Q: What does transition-state theory on ωB97M-V//r2SCAN+rVV10 give for the reaction Si(nPr)(OMe)3 → Si(nPr)(OMe)2* + OMe* (Si(nPr)(OMe)3 = trimethoxy(propyl)silane) on amorphous Ta2O5 with 4.7 OH/nm² (in-plane cell area 1.27 nm², pressure of the gas 10 Pa) (remark: r2SCAN+rVV10 missed its lab check on sticking probabilities; one patch of a glass that a learned potential made; the product can fall back, so it assumes a further step that takes 1 s; the slab has a lower form)?
A: The log10 of the net rate per site in s⁻¹, ignoring competing reactions (150 °C) is -1.3, the log10 of the net rate per site in s⁻¹, ignoring competing reactions (250 °C) is -2.6, the log10 of the net rate per site in s⁻¹, ignoring competing reactions (350 °C) is -4.8 and the log10 of the net rate per site in s⁻¹, ignoring competing reactions (450 °C) is -6.5.

Q: What does DFT (PBEsol) give for tetragonal (P42/nmc) Hf0.5Zr0.5O2 with Ti on 3.12% of the cation sites (stress-free, one quasi-random Zr16Hf15TiO64 cell) (remark: not checked against measurements)?
A: The mean optical permittivity is 5.43.

Task: estimate the DFT (r2SCAN) result for nitrogen incorporated in place of oxygen in an amorphous oxide of In, Ga and Zn in the atomic ratio 5:1:6 (O site, d(O–Zn) = 1.90, 1.93 Å and d(O–In) = 2.09 Å in the pristine structure, EF = E_CBM, chemical potentials from ½N2 and ½O2) (remark: a learned potential made the glass; not checked against measurements, and a related check on crystals missed; a single hole may be bound too weakly; one site in one model).
Answer: formation energy (charge 0) 4.50 eV

Task: estimate the B2GP-PLYP-D3(BJ)//ωB97X-D3(BJ) result for the gas-phase dissociative ionization e⁻ + Rh(dmae)2 → Rh(dmae) + dmae⁺ (rearranged) + 2 e⁻ (dmae: 2-dimethylaminoethoxo) (remark: not checked against measurements; a ground state's spin is unsure).
Answer: thermochemical threshold energy at 0 K 9.84 eV

Task: estimate the PBE0-D3(BJ)//ωB97X-D3(BJ) result for the gas-phase ion-pair formation e⁻ + CH2tBu → Me2C=CH2⁺ + CH3⁻ + e⁻ (parent molecule: neopentyl radical) (remark: not checked against measurements).
Answer: thermochemical threshold energy at 0 K 9.83 eV

Task: estimate the PBEsol ΔSCF on r2SCAN+rVV10 geometries result for a C atom (bonded to H, C and S, and to Ru of the surface; one of 2 alike) of intact adsorbed thiophene on bare Ru(0001) (coverage 0.99 per nm²) (remark: its lab check passed, but had no case like this; at best metastable, as a reacted form is lower).
Answer: core-level C 1s binding energy (from the Fermi level, calibrated to one measured line) 284.57 eV

Q: What does r2SCAN+rVV10 give for a free-standing (010) film of 6 cation layers cut from polar orthorhombic (Pca21) Hf0.5Zr0.5O2 (polar axis c, Hf and Zr in alternate planes, with 2 HF taken up on each face per 27 Å² cell) (remark: not checked against measurements; sensitive to the arrangement of H; the k-mesh can miss a band edge)?
A: The ionisation energy (mean of both faces) is 7.99 eV, the electron affinity (mean of both faces) is 3.37 eV and the calculated band gap (counting any surface states) is 4.62 eV.

Task: estimate the hybrid DFT (HSE06) result for a Bi-on-Si substitution in beta-Si3N4 (remark: spin-orbit coupling matters here, and is left out; a charge may not be stable; the host's gap may be too narrow; this method missed its lab check).
Answer: transition level above valence band (-1/-2) 4.85 eV, transition level below conduction band (-1/-2) 0.91 eV, transition level above valence band (-2/-3) 5.07 eV and transition level below conduction band (-2/-3) 0.70 eV

Task: estimate the ωB97M-V//r2SCAN+rVV10 result for tricarbonyl(1,3-cyclohexadiene)ruthenium adsorbed on a full inhibitor layer of (dimethylamino)trimethylsilane (bound by SiMe3(NMe2) + H* → SiC3H9* + C2H7N; 2.8 per nm²), less one molecule per cell, on amorphous SiO2 with 4.1 OH/nm² (A = 1.45 nm² per cell) (remark: not checked against measurements; one patch of a glass that a learned potential made; the slab has a lower form).
Answer: molecular adsorption energy (negative if bound) -0.76 eV

Q: What does r2SCAN-D4//ωB97X-D3(BJ) give for gaseous Ni(EtCp)(OH) (name: (ethylcyclopentadienyl)(hydroxo)nickel) (remark: not checked against measurements)?
A: The vertical ionization energy is 7.58 eV and the adiabatic ionization energy is 7.31 eV.

Task: estimate the DFT (r2SCAN) result for La-Ta co-doped m-HfO2 (P21/c), 12.5 cat% La and 12.5 cat% Ta (fully relaxed, single Hf24La4Ta4O64 SQS).
Answer: mean static permittivity (at fixed strain) 21.0, lowest principal static permittivity (at fixed strain) 16.6, middle principal static permittivity (at fixed strain) 21.9 and highest principal static permittivity (at fixed strain) 24.4

Q: What does r2SCAN with a full core hole give for an O atom (neighbours In at 2.14 Å (which has 5 O), In at 2.19 Å (6 O), In at 2.23 Å (6 O), In at 2.26 Å (6 O); 2.36 Å from the defect) at an O vacancy (charge +2; the missing O was bonded to 2 In and 1 Ga; nearest metals In at 2.1 Å, Ga at 2.5 Å, In at 2.6 Å, In at 3.2 Å and In at 3.3 Å) in amorphous oxide of In and Ga in the atomic ratio 1:1 (remark: such values missed their lab check; a learned potential made the glass; includes a lasting rearrangement of the glass)?
A: The shift of the onset of the O K-edge absorption (relative to the same atom without the defect) is 0.14 eV and the shift of the centroid of the O K-edge absorption (relative to the same atom without the defect) is -0.16 eV.

Task: estimate the HSE06-D3(BJ)//r2SCAN+rVV10 result for the reaction CuI* + Cl* + HI(g) → CuI2* + HCl(g) at a top Cu atom (originally bonded to 4 Cl) on CuCl2 surface with (001) orientation (surface area of 1.67 nm² per cell) (remark: not checked against measurements; a lower magnetic state may exist; its electronic state is in doubt).
Answer: reaction energy of the ligand's uptake -0.29 eV

Q: What does rev-vdW-DF2 give for Ni(Me-amd) adsorbed on Al/Ni-terminated NiAl(110) precovered with 12.8 Al per nm² (0.94 nm² cell, Me-amd: N,N'-dimethylacetamidinate)?
A: The net Bader charge on the adsorbate is -1.67 e, the work function change on adsorption is -1.06 eV and the highest harmonic wavenumber of the adsorbate is 3068 cm-1.

Task: estimate the rev-vdW-DF2 on r2SCAN+rVV10 geometries result for one H2 molecule in glassy Si4O5N2 (lowest-energy site in one cell, centered 2.76 Å from the nearest atom of the pristine glass, shortest contact H–O 2.45 Å) (remark: not checked against measurements; a learned potential made the glass).
Answer: solution energy (from the free gas, negative if bound) -0.11 eV

Task: estimate the r2SCAN on r2SCAN+rVV10 geometries result for a Cl atom (bonded to Ti; one of 2 alike) of intact adsorbed TiCl4 on Ir(111)-(2×2) with 0.25 ML of O in fcc sites (surface concentration Γ = 0.98 nm⁻²).
Answer: Bader charge of Cl (ground state) -0.52 e, Bader charge of Cl (with the core hole, counting its charge) 0.04 e, adsorbate's gain of Bader electrons with the core hole (which overstates the charge transfer) 0.63 and range of the initial-state Cl 2p3/2 shifts over the like atoms (highest less lowest) 0.12 eV

Task: estimate the DD-RSH-CAM result for Si on S's site in zinc-blende CdS [F-43m].
Answer: distance from the Si atom to its nearest neighbour, Cd (charge -1) 2.49 Å and displacement of the Si atom from the lattice site (charge -1) 0.09 Å

Task: estimate the CCSD(T)//ωB97X-D3(BJ) result for the gas-phase dissociative electron attachment e⁻ + dmap → (CH3)2NCH2CHO + CH3⁻ (parent molecule: 1-dimethylamino-2-propoxyl radical) (remark: not checked against measurements).
Answer: thermochemical threshold energy at 0 K 0.30 eV

Task: estimate the HSE06 on r2SCAN geometries result for an O atom (bonded to 4 In; 2.87 Å from the defect) at interstitial H (charge -1; as a hydroxyl; nearest metals Ga at 2.3 Å, In at 2.4 Å, In at 2.6 Å, Zn at 2.7 Å and In at 2.7 Å) in a-In–Ga–Zn–O with cation ratio In:Ga:Zn = 4:1:1 (remark: such values missed their lab check; a learned potential made the glass; metals trap two of the electrons, and in HSE06 such forms are almost never as stable as charge +1).
Answer: quadrupole coupling C_Q of ¹⁷O 2.37 MHz

Task: estimate the r2SCAN+rVV10 result for EtOH adsorbed on hydroxylated wurtzite ZnO(0001), with 5.6 bridging OH per nm² (associative (non-dissociative) adsorption at 0.92 nm⁻²) (remark: the slab has an unscreened polarization field; at best metastable, as a reacted form is lower in r2SCAN+rVV10; a bond of the surface opens).
Answer: net Bader charge on the adsorbate -0.02 e and vacuum level shift on adsorption 0.85 eV

Q: What does DFT (PBEsol) give for Y_Zr in the TiN(001)/m-ZrO2(010)/TiN(001) stack with 5.5 excess O per nm² (2.9 Å from the electrode surface plane at interface 1, coordinated by 7 O, 9.2×10¹³ cm⁻²) (remark: one site in one model; not checked against measurements)?
A: The formation energy at the electrode's Fermi level (against hcp Y and hcp Zr) is -0.17 eV.

Task: estimate the DFT (PBEsol) result for random vacancies on the Ir sublattice of IrSi [Pnma] (concentration 24% on the iridium sublattice, 12.0 per 100 sites overall) (remark: a cell changed shape, which a film might not allow).
Answer: density 11.0 g/cm³ and volume change from the perfect crystal with as many sites (uncertain by 0.5 points or more) -6.2 %

Task: estimate the r2SCAN+rVV10 on rescaled rev-vdW-DF2 geometries result for the Al-terminated RuAl(100) slab with one Cu atom substituted for Al in its uppermost atomic plane (remark: the same calculation in rev-vdW-DF2 missed its lab check on pure metals).
Answer: substitution energy (Cu taken from solid Cu, Al returned to solid Al) 1.64 eV and segregation energy (from the like site 5.8 Å deep, negative if this site is favored) -0.86 eV

Task: estimate the transition-state theory on r2SCAN+rVV10 result for the reaction PH3 → PH2* + H* on amorphous HfO2 with 6.7 OH per nm² (1.19 nm² cell, gas at 10 Pa) (remark: this method missed its lab check on sticking probabilities; a lower path may exist; one patch of a glass that a learned potential made; other bonds change too; the product can fall back, so it assumes a further step that takes 1 s; with estimated vibrations).
Answer: log10 of the net rate per site in s⁻¹, ignoring competing reactions (150 °C) -26.6, log10 of the net rate per site in s⁻¹, ignoring competing reactions (250 °C) -23.8, log10 of the net rate per site in s⁻¹, ignoring competing reactions (350 °C) -21.9 and log10 of the net rate per site in s⁻¹, ignoring competing reactions (450 °C) -20.4